At the PBE+D3(BJ) level, Sb2OSe2 [P4/nmm] (-3% uniaxial strain along [100], other dimensions held) shows an energy relative to the unstrained cell of 8.852 meV/atom and a uniaxial stress, positive in tension of -4.348 GPa.

At the EAM (force field) level, AgAl2Cu [No. 187] ((0001) biaxial strain, ε = -1%) (remark: doubtful: it relaxed to a cell whose proportions differ from the given one's by over 8%) shows an energy relative to the unstrained cell of 1.931 meV/atom and a mean in-plane stress, positive in tension of -2.010 GPa.

At the PET-MAD-S 1.6 (machine-learned potential) level, InGaNAs [P3m1] (+1.6% biaxial strain in the (0001) plane) shows an energy relative to the unstrained cell of 2.795 meV/atom and a mean in-plane stress, positive in tension of 1.487 GPa.

According to SevenNet-l3i5+D3(BJ) (machine-learned potential), InN (indium mononitride) ((10-10) biaxial strain, ε = +2%) has an energy relative to the unstrained cell of 8.000 meV/atom and a mean in-plane stress, positive in tension of 4.018 GPa.

According to PBE, Mg2O6SiSn [No. 146] (+2.4% uniaxial strain parallel to [0001]) has an energy relative to the unstrained cell of 4.058 meV/atom and a uniaxial stress, positive in tension of 5.451 GPa.

At the SevenNet-l3i5 (machine-learned potential) level, orthorhombic perovskite FeO3Ti ((100) biaxial strain, ε = -1%) (remark: not the ground state) shows an energy relative to the unstrained cell of 1.629 meV/atom and a mean in-plane stress, positive in tension of -2.533 GPa.

At the GFN1-xTB (tight binding) level, GeSi13 [No. 160] (ε = -3% along [1-100], all other strain components zero) shows an energy relative to the unstrained cell of 9.916 meV/atom and a uniaxial stress, positive in tension of -4.913 GPa.

At the PET-OMat-S (machine-learned potential) level, Al3Co [No. 123] (ε = +2.4% along [100], all other strain components zero) shows an energy relative to the unstrained cell of 5.281 meV/atom and a uniaxial stress, positive in tension of 4.774 GPa.

At the PBEsol level, CdPbS4Sn2 [No. 12] ((100) biaxial strain, ε = -2.25%) shows an energy relative to the unstrained cell of 5.975 meV/atom and a mean in-plane stress, positive in tension of -1.780 GPa.

According to PET-OMat-S (machine-learned potential), FeNiPdPt [No. 47] (-1% uniaxial strain parallel to [001]) has an energy relative to the unstrained cell of 0.636 meV/atom and a uniaxial stress, positive in tension of -1.509 GPa.

According to PBE, Ge2N2O [No. 36] ((100) biaxial strain, ε = +1.2%) has an energy relative to the unstrained cell of 2.092 meV/atom and a mean in-plane stress, positive in tension of 2.257 GPa.

At the PBE level, wurtzite MgO [P63mc] (+0.8% uniaxial strain along [0001]) shows an energy relative to the unstrained cell of 0.158 meV/atom and a uniaxial stress, positive in tension of 0.471 GPa.

At the PBEsol level, SrTiO3 (strontium titanium trioxide) [No. 194] (+3.6% biaxial strain parallel to (0001), zero out-of-plane strain) (remark: doubtful) shows an energy relative to the unstrained cell of 33.36 meV/atom.

At the PET-OMat-S (machine-learned potential) level, Ge (germanium) [No. 206] ((110) biaxial strain, ε = +1.5%) shows an energy relative to the unstrained cell of 3.259 meV/atom and a mean in-plane stress, positive in tension of 1.641 GPa.

According to PBE, Ge5Si4Sn [No. 119] ((001) biaxial strain, ε = -3.6%) has an energy relative to the unstrained cell of 26.08 meV/atom and a mean in-plane stress, positive in tension of -5.234 GPa.

At the PBEsol level, BaSrTi2O6 (BST 50/50) [No. 123] ((100) biaxial strain, ε = +1.5%) shows an energy relative to the unstrained cell of 5.789 meV/atom and a mean in-plane stress, positive in tension of 5.055 GPa.

At the PET-OMat-S (machine-learned potential) level, an atomically thin sheet of CoO2 (cobalt(IV) oxide) (uniaxial strain of +3.2% in the sheet plane, transverse to the shortest primitive vector, no Poisson relaxation) shows an energy relative to the unstrained cell of 9.493 meV/atom and a uniaxial stress, positive in tension of 4.008 N/m.

At the PBEsol level, CaSO4 (anhydrous calcium sulfate) [No. 216] (+0.5% uniaxial strain parallel to [001]) shows an energy relative to the unstrained cell of 0.019 meV/atom and a uniaxial stress, positive in tension of 0.042 GPa.

According to rev-vdW-DF2, Mo3O12W [No. 6] ((001) biaxial strain, ε = +2%) has an energy relative to the unstrained cell of 7.395 meV/atom and a mean in-plane stress, positive in tension of 4.588 GPa.

At the PBE level, layered caesium antimony iodide (+2.4% biaxial strain parallel to (0001), zero out-of-plane strain) shows an energy relative to the unstrained cell of 2.812 meV/atom and a mean in-plane stress, positive in tension of 0.365 GPa.

At the PET-OMat-S (machine-learned potential) level, N6Nb3Ti2V [No. 8] ((001) biaxial strain, ε = -3%) shows an energy relative to the unstrained cell of 33.32 meV/atom and a mean in-plane stress, positive in tension of -17.17 GPa.

According to PBE+D3, ceria (CeO2) [Fm-3m] (+4.5% uniaxial strain along [111], other dimensions held) has an energy relative to the unstrained cell of 18.20 meV/atom and a uniaxial stress, positive in tension of 8.963 GPa.

According to CHGNet 0.3.0+D3(BJ) (machine-learned potential), CdI2-type magnesium diiodide (+2.4% biaxial strain parallel to (0001), zero out-of-plane strain) has an energy relative to the unstrained cell of 4.696 meV/atom and a mean in-plane stress, positive in tension of 0.949 GPa.

At the rigid-ion Morse (force field) level, ScAlO3 (scandium orthoaluminate) [No. 155] ((10-10) biaxial strain, ε = -1.5%) shows an energy relative to the unstrained cell of 5.699 meV/atom and a mean in-plane stress, positive in tension of -6.120 GPa.